Computed values

According to r²SCAN+rVV10, K2LiScP2 in Ibam has a Li quadrupolar coupling magnitude of 0.103 MHz, a highest NQR transition frequency for Li of 0.053 MHz, an electric field gradient Vzz at Sc of 3.12 ×10²¹ V/m², an asymmetry parameter of the electric field gradient at Sc of 0.90, a Sc quadrupolar coupling magnitude of 16.6 MHz and a highest NQR transition frequency for Sc of 3.24 MHz.
At the r2SCAN meta-GGA level, AuGeS in Pmn21 shows a S 3p orbital occupancy per atom of 4.6 and a mean energy of the filled sulfur 3p states measured from the Fermi level of -3.78 eV.
According to r2SCAN meta-GGA, TaRhCu in Ama2 has a real relative permittivity (n² − k²) at 633 nm of 16 and an imaginary relative permittivity (2nk) at 633 nm of 20.
According to r²SCAN+U, BaMn(AsO4)2 in C2/m has an electron density-of-states effective mass of 16 m₀, a Nc at 300 K of 1.6e+21 per cm³, an energy separation to the next conduction band of the same spin of 0.05 eV, a hole eff. mass of 6.1 m₀, a mdh* of 9.9 m₀ and an effective density of states in the valence band at 300 K of 7.8e+20 per cm³.
At the r2SCAN meta-GGA level, TlGeBrF6 in P1 shows a cell volume per atom of 15.4 Å³/atom.
At the r2SCAN meta-GGA level, Pt2Ag4Au3 in P-1 shows a (ρλ)_max (worst transport axis) of 12.8 ×10⁻¹⁶ Ω m².
At the r2SCAN meta-GGA level, Fe2Co in P-3m1 shows a Fermi-level DOS projected onto Fe 3d orbitals (per eV per Fe atom) of 0.29 and a Fermi-level DOS projected onto Co 3d orbitals (per eV per Co atom) of 0.35.
At the r2SCAN meta-GGA level, La8Ir3PtAu4 in R-3m shows a formation energy per atom of -0.91 eV per atom.
At the r2SCAN meta-GGA level, Ca2YbBN3 in P4/mmm shows a cell volume per atom of 14.1 Å³/atom.
According to HSE06 hybrid DFT, EuAg2InS4 in I-42m has a calculated energy band gap of 0.00 eV.
According to r2SCAN meta-GGA, ZrPd7As2 in I4/mmm has an unscreened Drude ħω_p of 3.72 eV, a minimum unscreened plasma energy over polarizations of 3.00 eV, a fraction of incident sunlight absorbed by an opaque specimen of 45 %, a luminous transmittance of a 10 nm thick film of 18 %, an energy width ΔE of the hyperbolic window of 0.00 eV and a mean imaginary dielectric constant ε₂ due to interband transitions at wavelengths of 800 to 2500 nm of 21.
According to r2SCAN meta-GGA, PdAu2Bi2 in C2/m has a cell volume per atom of 22.1 Å³/atom.
According to r2SCAN meta-GGA, Mg4Pd2Ga5 in P2/m has a Fermi-level DOS projected onto Pd 4d orbitals (per eV per Pd atom) of 0.15, a Fermi-level DOS projected onto Ga 4s orbitals (per eV per Ga atom) of 0.088 and a Fermi-level DOS projected onto Ga 4p orbitals (per eV per Ga atom) of 0.41.
At the r²SCAN with spin–orbit coupling level, CsCl-type CoSi in Pm-3m shows a spin-only saturation magnetization μ₀M_s of 0.52 T.
At the r2SCAN meta-GGA level, Ir2CrAl in P4/mmm shows an Al quadrupolar coupling magnitude of 2.31 MHz and a highest NQR transition frequency for Al of 0.694 MHz.
According to HSE06 hybrid DFT, Ba3SrBe2O6 in P-3m1 has a calculated energy band gap of 3.68 eV.
At the r2SCAN meta-GGA level, niobium indium carbide in R3m shows a R(450 nm) of 48 %, a R(550 nm) of 46 %, a R(633 nm) of 48 % and a R(650 nm) of 49 %.
At the r²SCAN+rVV10 level, Rb2Sc2US6 in C2/m shows a hole effective mass along b of 14 m₀ and a hole effective mass along a of 19 m₀.
According to r2SCAN meta-GGA, SrIrGe2 in Cmcm has a mean atoms-in-molecules (AIM) basin volume for Sr of 19.0 Å^3, a mean atoms-in-molecules (AIM) basin volume for Ir of 23.6 Å^3 and a mean atoms-in-molecules (AIM) basin volume for Ge of 20.9 Å^3.
At the r2SCAN meta-GGA level, Ba2PtAu3Ga4 in P-4m2 shows a N(EF) with SOC of 0.52 per eV per atom.
According to r2SCAN meta-GGA, Hf4AuC2As in P-6m2 has a L* value of 68, an a* (CIELAB colour) of 3, a CIE b* of 1 and a CIELAB chroma C* of 3.
According to r2SCAN meta-GGA, Ti6Ni7Ga16 in Fm-3m has a wavelength of the reflectance dip of 400 nm and a dip reflectivity R_dip of 37 %.
At the r2SCAN meta-GGA level, Ba4CdRu3O12 in C2/m shows a me* along b of 12 m₀, an electron mass 2° off the a-axis of 13 m₀ and an electron effective mass in a direction tilted 2 degrees from the perpendicular to the ab plane of 35 m₀.
According to r2SCAN meta-GGA, Y2FeGe4 in Amm2 has a density of states at the Fermi level of 0.39 per eV per atom.
According to r2SCAN meta-GGA, Ti5Ru6Zn in Immm has an elastic shear modulus of 104 GPa, an E-modulus of 270 GPa, a ν of 0.30, a ρ_calc of 8.88 g/cm3, a bulk modulus of elasticity of 226 GPa and an A^U of 0.14.
At the r2SCAN meta-GGA level, La3Ga2Si3 in Cmcm shows a formation energy per atom of -0.73 eV per atom.
According to r2SCAN meta-GGA, Hf2MnPd9 in P4/mmm has a μ_0M_s of 0.28 T and a spin polarization at the Fermi level of -10 %.
At the r²SCAN+rVV10 level, C12H16O2 in P-1 shows an elastic modulus c45 of 1.4 GPa, an elastic modulus c46 of 0.1 GPa and an elastic modulus c56 of 0.3 GPa.
According to r2SCAN meta-GGA, ZrPd5In4 in P4/mmm has an unscreened Drude ħω_p of 5.23 eV, a minimum unscreened plasma energy over polarizations of 3.43 eV, a lowest volume plasmon energy Ep of 11.72 eV, a localised surface plasmon Q factor (−ε1/ε2) for 633 nm light of 0.63, a fraction of incident sunlight absorbed by an opaque specimen of 36 % and a luminous transmittance of a 10 nm thick film of 41 %.
According to r2SCAN meta-GGA, Cr2NiIr9 in P4/mmm has an average Cr Bader charge of 1.15 e, an average Ni Bader charge of 0.38 e and an average Ir Bader charge of -0.30 e.
According to r2SCAN meta-GGA, Sr6ScAl(BO3)6 in R-3 has a VB1–VB2 splitting of 0.00 eV.
At the r2SCAN meta-GGA level, Na3NpTi2S6 in C2/m shows a cell volume per atom of 20.2 Å³/atom.